formula; space group; case; method; remark; result; experiment
MnZnS2(11-20) surface; P3m1, #156; 5.8 Å thick film; HSE06; not the ground state; magnetic moment 1.25 μB per atom; -
GeSe2 (germanium diselenide); Fdd2, #43; point defect Sb_Ge (site 1 of 2), 8.33% Sb doping; PBE0; doubtful; calculated widest gap near the Fermi level 1.710 eV; undoped GeSe2 (amorphous): optical gap = 2.24 eV (298 K, approximate)
MoSiO4(100) surface; Cmmm, #65; 9.5 Å thick film; PET-OMAD-S (machine-learned potential); -; surface energy 1.78 J/m²; -
Al2In2Sb3N; Cmm2, #35; -; GGA-PBE; -; "density 5.185 g/cm³; mean distance to the nearest neighbour 2.334 Å; lattice constant a 8.478 Å; lattice constant b 8.647 Å; lattice constant c 5.792 Å; mean distance from In to its nearest neighbour 2.365 Å"; -
NaCl-type lithium fluoride(001) surface; -; 17.6 Å thick film; PBE+D3(BJ); -; ionization energy 7.80 eV; "LiF (Fm-3m): ionisation energy = 12.3 eV (approximate; called work function, vacuum level to valence band top)"
Sc2Ge2S5; P-3m1, #164; freestanding sheet, 2 monolayers; LAK; -; electron affinity 4.76 eV; -
SnC (tin carbide); P6_3mc, #186; neutral point defect Vac_Sn (site 1 of 3), 36-atom host supercell; r²SCAN; -; "net spin moment of the cell 4 μB; largest spin moment on one atom 0.635 μB"; -
R8 Ge; R-3; (11-20) surface, 7.5 Å film, hydrogen-capped; LDA; -; calculated smallest direct gap 1.103 eV; -
chalcopyrite CuGaSe2; I-42d; -; LDA; doubtful: it includes the strain energy of another functional's geometry; formation energy -0.39 eV per atom; formation enthalpy = -316.6 kJ/mol
ThSi2 (thorium disilicide); I4_1/amd, #141; (110) slab, 4.3 Å thick film; r2SCAN+SOC; doubtful: it includes the strain energy of another functional's geometry; surface energy 1.09 J/m²; -
YScN2(110) surface; P4/mmm, #123; 9.5 Å thick film; HSE06; -; electron affinity 2.58 eV; -
InAlAs2; R3m, #160; neutral point defect Vac_As (next to 1 Al and 3 In), 32-atom supercell, referenced to the pure elements; GGA-PBEsol; doubtful; formation energy 2.36 eV; -
Cu2TlTe2; I4/mmm; Cd substituting for Cu, 1 in 10; r²SCAN; -; substitution energy -0.21 eV; -
Sn5Ge4Si; Cm, #8; point defect In_Sn (site 3 of 5), on 1 of 15 sublattice sites; GGA-PBE; -; density of states within about 0.4 eV of the Fermi level 0.108 states/eV per atom; -
LiNbS3(11-20) surface; R-3, #148; 6.1 Å thick film; LDA; -; ionization energy 6.52 eV; -
rhombohedral indium oxide(0001) surface; -; 7.3 Å thick film; LAK; -; ionization energy 6.79 eV; In2O3 (Ia-3): ionisation energy = 8.15 eV
InGaAl2AsSb3; Pm, #6; -; PET-OMAD-S (machine-learned potential); -; formation energy -0.14 eV per atom; -
CaAl2C2; P2/m; (110) surface, 10.0 Å film; RPBE; -; density of states within about 0.2 eV of the Fermi level 0.216 states/eV per atom; -
AuCuIn8; C222, #21; -; PET-OMAD-S (machine-learned potential); -; "shear modulus (Hill average) 7.77 GPa; Young's modulus (Hill average) 22.25 GPa"; -
Li2TaNbO6; C2, #5; -; r²SCAN; doubtful; hole mass (harmonic mean over directions) 1.456 m_e; -
Zr2S3Se; P3m1, #156; -; PBE+D3(BJ); -; "lattice constant a 3.656 Å; lattice constant c 11.56 Å"; -
HfTiO4 (hafnium titanate); P2_1/m, #11; -; HSE06; -; calculated band gap 4.80 eV; HfTiO4 (orthorhombic, Pbcn): optical gap = 3.42 eV (film, as deposited, indirect allowed transition, XPS Hf:Ti 0.48:0.52, optical absorption)
3C-silicon carbide; F-43m, #216; point defect Al_Si, on 1 of 27 sublattice sites; HSE06; -; "calculated widest gap near the Fermi level 2.076 eV; calculated gap between filled and empty levels 0.000 eV"; undoped SiC (3C, F-43m): band gap = 2.36 eV (approximate)
GdVO4; I41/amd; (110) surface, 7.7 Å film; CHGNet 0.3.0 (machine-learned potential); -; surface energy 0.56 J/m²; -
GeSiO4; C2221; (110) surface, 15.2 Å film; r²SCAN; -; ionization energy 8.64 eV; -
SnSiGe2; P3m1; In substituting for Sn, 1 in 9; GGA-PBE; -; substitution energy 0.19 eV; -
Tl2VCS(11-20) surface; P-6m2, #187; 6.9 Å thick film; LDA; doubtful: it includes the strain energy of another functional's geometry; surface energy 0.43 J/m²; -
Ta2NbC3; P-3m1, #164; -; GGA-PBEsol; -; lowest optical phonon at the zone centre (negative if imaginary) 109.4 cm⁻¹; -
BaPd2SbBi; Pmm2; neutral Bi vacancy (4-fold site), 30-atom cell; GGA-PBE; -; density of states within about 0.4 eV of the Fermi level 0.542 states/eV per atom; -
B2 YCu(110) surface; -; 14.7 Å thick film; GGA-PBEsol; -; work function 3.30 eV; -
ZnSiCS; R3m, #160; -; LDA; doubtful: it includes the strain energy of another functional's geometry; formation energy 0.26 eV per atom; -
zinc-blende InSb; F-43m; (110) surface, 9.1 Å film; HSE06; -; ionization energy 4.92 eV; ionisation energy = 4.84 eV (single crystal, (110) face, 1x1 surface)